First-principles data

amorphous InGaZnO4, W on Ga's site, mean over sites
functional: hybrid DFT (HSE06)
remark: this method missed its lab check; a learned potential made the glass; only 1 of 6 sites gave a value
vertical CTL (0 → +1) vs. VBM: 2.28 eV
E_C − E_t, vertical transition 0 → +1: 0.51 eV
vertical CTL (-1 → 0) vs. VBM: 2.79 eV
E_C − E_t, vertical transition -1 → 0: 0.00 eV